Calculated properties

[PBEsol at r2SCAN's lattice] HfO2 (Pca21), vacancy of O next to interstitial H, charge +1, at a 3-fold site of O, C1 symmetry, local vibrational mode: the 3rd highest of 3 (remark: the H fills the vacancy; may lie within the host's longitudinal optical band): harmonic vibrational frequency = 767 cm⁻¹
[RPBE at r2SCAN's lattice] diamond cubic elemental silicon, B–C defect pair (B_{Si}–C_{i}), charge 0, C2v symmetry, local vibrational mode: the 3rd highest of 4, an asymmetric Si-B-Si stretch: ω_harm (64-site cell, 1 k-point) = 671 cm⁻¹
[DFT (PBEsol)] α-Al2O3(0001) (hydroxylated, bridging OH: 15.3 nm⁻²), band of the bend of CH bonded to two C and Hf (mixed with the bend of OH bonded to two Al; the 6th highest in wavenumber of 8 such; one mode per cell) at the reacting site after the step O-H* + Hf(MeCp)2Me(OMe) → O-Hf(MeCp)2(OMe)* + CH4, 1.4 nm² cell (remark: such values missed their lab check in r2SCAN+rVV10; the product may have lower forms): harmonic frequency = 873 cm⁻¹
[ωB97X-D3(BJ)] gaseous PI2⁻, singlet, anion of: phosphorus diiodide: harmonic frequency 1 of 3 (lowest to highest) = 84 cm⁻¹, harmonic frequency 2 of 3 (lowest to highest) = 324 cm⁻¹, harmonic frequency 3 of 3 (lowest to highest) = 329 cm⁻¹
[PBEsol at r2SCAN's lattice] hexagonal gallium mononitride, In–H defect pair (In_{Ga}–H_{i}), charge +1, Cs symmetry, local vibrational mode: the 3rd highest of 6, a bend or wag of H across its bond to N: harmonic vibrational frequency = 866 cm⁻¹
[rev-vdW-DF2] H/Ge(111) at 1 ML coverage (one H atop each surface Ge), band of the antisymmetric Hf-Cl stretch of Cl bonded to Hf (2 modes per cell) at the reacting site after the step Ge-H* + HfCl4 → Ge-HfCl3* + HCl, 1.2 nm² cell (remark: the product may have lower forms): harmonic freq. (intensity-weighted avg.) = 387 cm⁻¹
[r2SCAN+rVV10] AlN(10-10) fully covered with Al–NH2 and N–H groups (one adsorbate per top-layer Al or N), band of the antisymmetric Hf-N stretch of N bonded to two C and Hf (mixed with the rock of CH3 bonded to N; one mode per cell) at the reacting site after the step N-H* + Hf(NMe2)4 → N-Hf(NMe2)3* + HNMe2, 0.9 nm² cell (remark: noisy force constants; the product may have lower forms; less sure, as it couples to atoms that were held): harmonic frequency = 523 cm⁻¹
[HSE06 at r2SCAN's lattice] monoclinic indium gallium zinc oxide (P2/m, no. 10), N–N defect pair (NO–NO), Ga and Zn ordered in rows, charge +1, Ci but nearly C2h symmetry, local vibrational mode: the 3rd highest of 3 found about its light atoms (remark: its lab check passed, but had no case like this; the defect has a further local mode, which wasn't calculated): harmonic vibrational frequency = 751 cm⁻¹
[r2SCAN+rVV10] SiO2(101) (α-cristobalite, 4.9 single silanols/nm²), band of the N-H stretch of NH bonded to Hf and N (one mode per cell) at the reacting site after the step O-HfCl3* + N2H4 → O-HfCl2(NHNH2)* + HCl (earlier: HfCl4 binds at O-H and loses Cl as HCl), 1.6 nm² cell (remark: such values missed their lab check in r2SCAN+rVV10; the product may have lower forms): harmonic frequency = 3485 cm⁻¹, ν_anh (Morse estimate) = 3319 cm⁻¹, harmonic vibrational frequency upon H-to-D isotopic substitution = 2554 cm⁻¹
[ωB97X-D3(BJ)] gaseous CoOI⁺, quartet, rearranged, cation of: iodooxocobalt: harmonic frequency 1 of 3 (lowest to highest) = 168 cm⁻¹, harmonic frequency 2 of 3 (lowest to highest) = 576 cm⁻¹, harmonic frequency 3 of 3 (lowest to highest) = 660 cm⁻¹
[r2SCAN meta-GGA] zinc-blende GaAs (F-43m), C on As's site, charge -1, Td symmetry, local vibrational mode: the only one, 3-fold degenerate: harmonic vibrational frequency = 561 cm⁻¹, ω_harm (64-site cell, 1 k-point) = 564 cm⁻¹, ω_harm (¹²C → ¹³C at the defect's C) = 540 cm⁻¹
[r2SCAN+rVV10] clean Si0.25Ge0.75(001)-2×1, gain peak (mostly the Si-H stretch of SiH bonded to two Ge and Si) in the infrared difference spectrum (after less before, reacting groups only, field normal to the surface, 20 cm-1 line width) of the step Si2H6(g) → Si2H5* + H* (at the two atoms of one dimer (bare Si and bare Si)), 2.5 nm² cell (remark: the product may have lower forms): harmonic frequency = 2154 cm⁻¹